{"compound": "single nickel solute atom on a substitutional site 3.1 Å below the (100) surface of tungsten", "method": "r2SCAN+rVV10 on rescaled rev-vdW-DF2 geometries", "remark": "the same calculation in rev-vdW-DF2 missed its lab check on pure metals", "substitutional defect formation energy E_f (μ_Ni from ferromagnetic bulk Ni, μ_W from bulk W) [eV]": 1.47, "segregation energy ΔE_seg referenced to a like site 4.6 Å beneath the surface (negative values favour this site) [eV]": 0.13}